r2SCAN gives AuRhSr2Ba6 [Fm-3m, cubic] a states at Fermi level with spin-orbit coupling of 0.78 per eV per atom. r2SCAN predicts that CuCoZrSi2 [I-4m2, tetragonal] has a nearest neighbours (Co–Si) of 2.29 Å, a nearest neighbours (Cu–Si) of 2.29 Å and a nearest neighbours (Zr–Si) of 2.87 Å.